Simulation summary

Within RPBE//rev-vdW-DF2, the conversion of surface-bound AlH3Cl and WO2Cl into surface-bound WHO2Cl and AlH2Cl on W(110) (remark: this method puts whole depositions too far uphill) is found to have a reaction energy (each species adsorbed separately) of 0.33 eV.
HCl adsorbed on bare InP(110) (coverage 0.68 per nm², reacted: split into Cl (on In) and H (on P), 1 Cl-H bond opened) was studied in HSE06-D3//r²SCAN+rVV10 (remark: the same calculation in r2SCAN+rVV10 missed its lab check; other products may be lower), where its reactive adsorption energy from the gas (negative if exothermic) equals -1.40 eV.
Within r²SCAN ΔSCF on r²SCAN+rVV10 geometries, a surface Zn atom (bonded to 3 O; 1.5 Å below the adsorbate-free surface's top heavy atom) beside reacted AlMe2Cl (split into C2H6Al (on O) and Cl (on Zn)) on hydroxylated wurtzite ZnO(0001) surface with 5.6 OH per nm² in bridge sites (surface concentration Γ = 0.92 nm⁻²) (remark: its lab check passed, but had no case like this; the slab has an unscreened polarization field; the slab's own field lowers the top's lines by roughly 0.2 eV against the substrate's; its calibration, in a metal, may not carry over; other products may be lower) is found to have a core-level Zn 2p3/2 binding energy (from the vacuum level of the adsorbate-free surface, calibrated to one measured line) of 1024.84 eV.
Within BEEF-vdW on rescaled rev-vdW-DF2 geometries, the Si_Cu defect 1.0 Å beneath the Al-terminated (001) surface of θ-CuAl2 (remark: the same calculation in rev-vdW-DF2 missed its lab check on pure metals) is found to have a substitution energy (Si taken from solid Si, Cu returned to solid Cu) of 0.69 eV.
The band of the O-H stretch of weakly hydrogen-bonded OH bonded to Si (2 modes per cell) at the reacting site before the step Mo(CO)6 → Mo(CO)5* + CO on SiO2(101) (α-cristobalite, 4.9 single silanols/nm²) (A_cell = 1.6 nm²) was studied in DFT-PBEsol (remark: such values missed their lab check in r2SCAN+rVV10), where its harmonic wavenumber (intensity-weighted mean) equals 3492 cm-1.
Within HSE06 ΔSCF on r²SCAN+rVV10 geometries, a Cl atom (bonded to Nb; Cl-Nb 2.27 Å; one of 3 alike) of gaseous niobium pentachloride (NbCl5) (in the isolated-molecule limit) (remark: its lab check passed, but lacked some of these elements) is found to have a core-level Cl 2p3/2 binding energy (from the vacuum level, calibrated to one measured line) of 206.14 eV and a core-level Cl 2p3/2 binding-energy shift (relative to Cl bonded to H in gaseous HCl) of -1.25 eV.
The reaction O-H* + Ta(NMe2)5 → O-Ta(NMe2)4* + HNMe2 (first ligand exchange) on hydroxylated monoclinic HfO2(-111) with 2.3×10¹⁴ cm⁻² terminal and 2.3×10¹⁴ cm⁻² bridging OH groups (lateral cell area of 1.31 nm²) was studied in r²SCAN+rVV10 (remark: not checked against measurements), where its adsorption energy before reaction (negative if bound) equals -1.55 eV, its reaction energy (from the separated reactants to the separated products) equals -1.14 eV, its reaction energy (from the separated reactants to the separated products, at the best site found) equals -2.36 eV, its reaction energy (from the separated reactants to the adsorbed products, before desorption) equals -2.02 eV and its desorption energy of the gaseous product equals 0.88 eV.
the loss of F⁻ from MoF3Cl2 on gas-phase electron attachment to leave neutral MoF2Cl2 was studied in r²SCAN-D4//ωB97X-D3(BJ) (remark: not checked against measurements), where its thermochemical threshold energy at 0 K equals 0.70 eV.